DFT results

anatase TiO2 with 3 Ge for Ti in 8 formula units, one quasi-random cell, stress-free, space group P2, the ideal anatase cell's axes a ≤ b by DFT (PBEsol) (remark: not checked against measurements; includes local shifts around the defects) → average polar shift of Ti in the a direction 0.003 angstrom, mean Ti polar displacement along the b axis 0.003 angstrom, avg. Ti polar shift ∥ c 0.000 angstrom, P_ionic from formal oxidation states 0.1 μC cm⁻²
HN(CH3)2 adsorbed on the (131) surface of C54-phase TiSi2 with mixed Si/Ti termination (lattice parameters a < b < c) by r2SCAN+rVV10//rev-vdW-DF2 (remark: the same calculation in rev-vdW-DF2 missed its lab check) → E_ad (negative = bound) -1.80 eV, formation energy taking CH4(g), NH3(g) and H2(g) as reference states 0.31 eV
electron-induced loss of a singly charged hydrogen cation from gas-phase Al(O)H leaving neutral AlO and 2 free electrons by ωB97M-V//ωB97X-D3(BJ) (remark: not checked against measurements) → thermochemical reaction threshold ΔE(0 K) 16.56 eV
H-covered Si(110), reaction Si2H6(g) + H* → SiH3* + SiH4(g) (exchange with a surface group; the molecule's Si atom gives one of its own H atoms to the leaving group, and takes the surface's) at a surface Si atom, 1.25 nm² cell by transition-state theory on HSE06-D3(BJ)//r2SCAN+rVV10 (remark: not checked against measurements) → common logarithm of the barrier-crossing frequency per free site, in s⁻¹, from the gas at 1 Torr and 400 °C -8.3, common logarithm of the barrier-crossing frequency per free site, in s⁻¹, from the gas at 1 Torr and 600 °C -5.6, common logarithm of the barrier-crossing frequency per free site, in s⁻¹, from the gas at 1 Torr and 800 °C -3.9, common logarithm of the barrier-crossing frequency per free site, in s⁻¹, from the gas at 1 Torr and 1000 °C -2.7, log10 k_ads→TS (k in s⁻¹) at 400 °C -0.9, log10 k_ads→TS (k in s⁻¹) at 600 °C 2.1